Simulation summary

Compound & Symmetry & Method & Result \\
\hline
tetragonal copper manganese antimonide (CuMnSb) & I$\bar{4}$m2, No. 119 & rSCAN & magnetic moment 0.00 μB per atom \\
hexagonal zirconium tantalum aluminum carbide (ZrTaAlC) & P6$_{3}$mc, No. 186 & MACE-MPA-0 (machine-learned potential) & volume 15.7 Å³ per atom \\